Computed values

1. rhombohedral SrLa8Zr7N16 [R-3m]: r²SCAN net spin moment 0.00 μB per atom
2. trigonal KCu3Co4Mn2O12 [P321]: r2SCAN+U (remark: the magnetic order is undecided) net spin moment 0.27 μB per atom
3. RbScTeSe [R3m]: r2SCAN+rVV10 net spin moment 0.00 μB per atom
4. orthorhombic La2Ta12O33 [Cmmm]: r²SCAN net spin moment 0.00 μB per atom
5. Hf2GaC [P63/mmc]: r²SCAN net spin moment 0.00 μB per atom
6. monoclinic Lu2Ni2O7 [C2/m]: r2SCAN+U net spin moment 0.00 μB per atom
7. Hf3GeB4 [P-6m2]: PBEsol net spin moment 0.00 μB per atom
8. SrB2O4 [P21/c]: HSE06 net spin moment 0.00 μB per atom
9. Sc2ON [Fd-3m]: r²SCAN net spin moment 0.00 μB per atom
10. tetragonal Ni5Ir10Au3 [P4/mmm]: r²SCAN (remark: the magnetic order is undecided) net spin moment 0.00 μB per atom
11. rhombohedral Cr11O15Cl3 [R-3]: r2SCAN+U+rVV10 net spin moment 0.00 μB per atom
12. cubic BaSrPdTiO6 [F-43m]: r²SCAN net spin moment 0.00 μB per atom
13. tetragonal SmRh4B4 [P42/nmc]: r²SCAN (remark: 4f moments left out) net spin moment 0.00 μB per atom
14. orthorhombic CaAgMg2GaTe5 [C2221]: r2SCAN+rVV10 net spin moment 0.00 μB per atom
15. cubic Mg3Cu2 [P4132]: r²SCAN net spin moment 0.00 μB per atom
16. orthorhombic Sr3B3N4SCl [Cmc21]: r2SCAN+rVV10 net spin moment 0.00 μB per atom
17. monoclinic NaCdAlS3 [Cc]: r2SCAN+rVV10 net spin moment 0.00 μB per atom
18. rhombohedral LiLa3CdO6 [R-3c]: r2SCAN0 net spin moment 0.00 μB per atom
19. orthorhombic LuAlO3 [Pnma]: SCAN net spin moment 0.00 μB per atom
20. chalcopyrite AgGaS2 [I-42d]: r2SCAN+rVV10 net spin moment 0.00 μB per atom
21. cubic Ag3Ge5P6 [I-43m]: r2SCAN+rVV10 net spin moment 0.00 μB per atom
22. cubic Hf5Zr4Pt18 [F-43m]: r²SCAN net spin moment 0.00 μB per atom
23. CaBe2Al2N4 [P-3m1]: r²SCAN net spin moment 0.00 μB per atom
24. triclinic BiSn5Se6 [P-1]: rev-vdW-DF2 net spin moment 0.00 μB per atom
25. tetragonal Pt2NiAl [P4/mmm]: r2SCAN+rVV10 net spin moment 0.21 μB per atom
26. rhombohedral Ti6Fe5In2 [R-3m]: r²SCAN net spin moment 0.27 μB per atom
27. hexagonal Nb3C2As [P63/mmc]: r²SCAN net spin moment 0.00 μB per atom
28. WMo2Ni3Pd3 [Pmmm]: r²SCAN net spin moment 0.00 μB per atom
29. monoclinic Sb4TeSe5 [P21/c]: r2SCAN+rVV10 net spin moment 0.00 μB per atom
30. hexagonal Ta2Nb2Si2C3 [P63/mmc]: r²SCAN net spin moment 0.00 μB per atom
31. orthorhombic KCuNpS3 [Cmcm]: HSE06 (remark: the magnetic order is undecided) net spin moment 0.50 μB per atom
32. monoclinic Cs7Zn12InSe16 [Cm]: r2SCAN+rVV10 net spin moment 0.00 μB per atom